Computed values

Compound	Space group	observed	Theory	Result
SrCdHf$_{2}$O$_{6}$	Pmc2$_{1}$	-	HSE	theoretical energy gap 4.6 eV
LaRhTl$_{5}$	P4/mmm	-	r²SCAN	shear modulus of elasticity 27.9 GPa; modulus of elasticity 73 GPa
ilmenite-type zinc metatitanate	-	-	r²SCAN+U	total magnetic moment per atom 0.0 μB per atom
dipotassium trisulfide (K$_{2}$S$_{3}$)	Cmc2$_{1}$	-	GGA-PBE	total magnetic moment per atom 0.0 μB per atom
RhPt$_{8}$B	R3m	-	r²SCAN	total magnetic moment per atom 0.1 μB per atom
Cs$_{2}$VMoF$_{6}$	P$\bar{3}$m1	-	r²SCAN+U	cell volume per atom 19 Å³ per atom
RbLiMn$_{2}$P$_{2}$	P4/nmm	-	r²SCAN+rVV10	maximum atomic magnetic moment μ$_{max}$ 3.72 μB; net magnetization 0.00 T; E(lowest non-FM order) − E(FM) -519 meV per magnetic atom
ZnMnSe$_{2}$	R3m	Zn0.5Mn0.5Se (alloy, wurtzite, P63mc): density 4.7869 g/cm³ (X-ray density, X-ray diffraction)	r²SCAN	density 4.84 g/cm³; decomposition energy ΔE$_{d}$ (compound minus competing phases) 14 meV per atom; cohesion energy 3.32 eV atom⁻¹